N12-SX predicts that Hf3ZrSe3Te5 [P3m1] (at 2 GPa) has a density of states within about 0.4 eV of the Fermi level of 0.146 states/eV per atom. WC predicts that TiRu6Al5 [Cmmm] has a density of states within about 0.4 eV of the Fermi level of 0.738 states/eV per atom. HSE06+D3(BJ) predicts that triclinic C₁₂H₁₂Cl₄AuN₂ [P1̄] (at 0.5 GPa) has a density of states within about 0.4 eV of the Fermi level of 0.085 states/eV per atom. DFT-r2SCAN gives cubic CaRhAs [P2₁3] (at 6 GPa) a density of states within about 0.4 eV of the Fermi level of 0.301 states/eV per atom. optPBE-vdW predicts that monoclinic Ni₈SbP₂ [C2/m] has a density of states within about 0.4 eV of the Fermi level of 0.607 states/eV per atom. DFT-r2SCAN predicts that tetragonal Ir₂NiRhAl₂ [P4mm] (at 5 GPa) has a density of states within about 0.4 eV of the Fermi level of 0.855 states/eV per atom. DFT-r2SCAN predicts that Ge3Si2C [P3m1] (+3% uniaxial strain along [0001], other dimensions held) has a density of states within about 0.4 eV of the Fermi level of 0.129 states/eV per atom, an energy relative to the unstrained cell of 12.03 meV/atom and a uniaxial stress, positive in tension of 6.855 GPa. r2SCAN+SOC predicts that tetragonal Gd₃AlO [P4̄m2] (at 6 GPa) has a density of states within about 0.4 eV of the Fermi level of 0.473 states/eV per atom, a largest spin moment on one atom of 6.901 μB and a largest orbital moment on one atom, in size of 0.014 μB.